Simulation summary

amorphous indium-zinc oxide (1:3 In:Zn), Zn atom (neighbours O at 1.86, 1.87 and 1.94 Å; nearest metal Zn at 3.03 Å; 2.13 Å from the defect) at an O vacancy (charge +2; the missing O was bonded to 1 In and 3 Zn; nearest metals Zn at 2.1 Å, Zn at 2.1 Å, In at 2.5 Å, Zn at 2.8 Å and In at 3.3 Å) by r2SCAN ΔSCF (remark: not checked against measurements; a learned potential made the glass; without the cell's charged background, about 0.2 eV higher per unit of positive charge) -> core-level Zn 2p binding-energy shift (relative to its element's mean in the defect-free film) 0.82 eV
amorphous gallium-zinc oxide (1:2 Ga:Zn), Zn atom (with a share of the trapped electrons; neighbours O at 1.97, 2.05 and 2.22 Å; nearest metal Zn at 2.34 Å; 2.39 Å from the defect) at interstitial H (charge -1; as a hydroxyl; nearest metals Zn at 2.2 Å, Zn at 2.4 Å, Zn at 2.4 Å, Zn at 2.4 Å and Zn at 2.7 Å) by HSE06 ΔSCF on r2SCAN geometries (remark: not checked against measurements; a learned potential made the glass; metals trap two of the electrons, and in HSE06 such forms are almost never as stable as charge +1; includes a lasting rearrangement of the glass; without the cell's charged background, about 0.2 eV higher per unit of positive charge) -> core-level Zn 2p binding-energy shift (relative to its element's mean in the defect-free film) -0.53 eV
non-crystalline In–Ga–Zn oxide with [In]:[Ga]:[Zn] = 2:3:1, Zn atom (neighbours O at 1.85, 1.89, 2.07 and 2.13 Å; nearest metal Zn at 2.75 Å), defect-free quenched configuration #8 by r2SCAN ΔSCF (remark: not checked against measurements; a learned potential made the glass) -> core-level Zn 2p binding-energy shift (relative to its element's mean in the defect-free film) 0.24 eV
model 2 of an amorphous SiO2 film on amorphous InGaZnO4, Zn atom (bonded to 4 O at 1.90 to 2.09 Å; 3.2 Å from the defect's centre; 1.8 Å into the amorphous InGaZnO4 from the interface) at an O vacancy with added F (charge +1; 4.0 Å into the amorphous InGaZnO4 from the interface) in a stack by r2SCAN ΔSCF on HSE06 geometries (remark: atoms' shifts narrowly missed their lab check; one small model of the interface; includes a wider rearrangement of the stack; atoms move off their sites) -> core-level Zn 2p binding-energy shift (relative to the mean line inside the amorphous InGaZnO4 without the defect) 0.45 eV
amorphous indium-zinc oxide (2:1 In:Zn), Zn atom (neighbours O at 2.03, 2.07, 2.19 and 2.21 Å; H at 1.65 Å; nearest metal Zn at 3.07 Å; 1.65 Å from the defect) at two interstitial H from a split H2 (charge 0; as one H on metal and a hydroxyl; the metals nearest to either H are Zn at 1.6 Å, Zn at 2.4 Å, In at 2.5 Å, Zn at 2.6 Å and In at 2.7 Å) by HSE06 ΔSCF on r2SCAN geometries (remark: not checked against measurements; a learned potential made the glass) -> core-level Zn 2p binding-energy shift (relative to its element's mean in the defect-free film) 0.02 eV
non-crystalline In–Ga–Zn oxide with [In]:[Ga]:[Zn] = 1:1:2, Zn atom (with a share of the trapped electrons; neighbours O at 1.99, 2.02 and 2.13 Å; nearest metal Zn at 2.50 Å; 1.62 Å from the defect) at an O vacancy (charge 0; the missing O was bonded to 1 In and 2 Zn; nearest metals Zn at 1.6 Å, Zn at 1.6 Å, In at 2.1 Å, Zn at 2.8 Å and In at 3.0 Å) by HSE06 ΔSCF on r2SCAN geometries (remark: not checked against measurements; a learned potential made the glass) -> core-level Zn 2p binding-energy shift (relative to its element's mean in the defect-free film) -0.21 eV
non-crystalline In–Ga–Zn oxide with [In]:[Ga]:[Zn] = 2:1:2, Zn atom (with a share of the trapped electrons; neighbours O at 1.95, 2.01 and 2.07 Å; nearest metal Ga at 2.41 Å; 1.89 Å from the defect) at an O vacancy holding one H (charge -1; as H on metal; the missing O was bonded to 1 In, 1 Ga and 1 Zn; nearest metals Ga at 1.8 Å, Zn at 1.9 Å, Zn at 2.5 Å, In at 2.7 Å and Ga at 3.6 Å) by HSE06 ΔSCF on r2SCAN geometries (remark: not checked against measurements; a learned potential made the glass; it may ionize in a larger cell; metals trap two of the electrons, and in HSE06 such forms are almost never as stable as charge +1; without the cell's charged background, about 0.2 eV higher per unit of positive charge) -> core-level Zn 2p binding-energy shift (relative to its element's mean in the defect-free film) -0.45 eV
non-crystalline In–Ga–Zn oxide with [In]:[Ga]:[Zn] = 5:1:6, Zn atom (neighbours O at 1.94, 1.98 and 2.01 Å; H at 1.71 Å; nearest metal Zn at 3.01 Å; 1.71 Å from the defect) at an O vacancy holding two H (charge +2; as one H on metal and a hydroxyl; the missing O was bonded to 4 Zn; nearest metals Zn at 1.9 Å, Zn at 1.9 Å, Zn at 2.0 Å, Zn at 2.0 Å and Ga at 3.6 Å) by r2SCAN ΔSCF (remark: not checked against measurements; a learned potential made the glass; without the cell's charged background, about 0.2 eV higher per unit of positive charge) -> core-level Zn 2p binding-energy shift (relative to its element's mean in the defect-free film) 0.38 eV